First-principles data

Crystal  Space group  Case  Functional  Remark  Result
ScZrAl  I4mm  -  PBEsol  -  cell parameter a 3.146 Å; c lattice constant 12.32 Å; mass density 4.443 g/cc; mean distance to the closest neighbouring atom 2.959 Å
cubic TiMnRhGe  No. 216  (001) biaxial strain, ε = -1.6%  r2SCAN  -  calculated electronic band gap 0.29 eV
cubic ordered Ti₀.₅Hf₀.₅Cr₂  No. 216  -  r2SCAN  without LO-TO splitting  maximum zone-center phonon frequency (no LO-TO splitting) 377 cm^-1
tetragonal SrCr₂C₂  No. 139  -  r²SCAN+SOC  -  net magnetization 0.79 μB per atom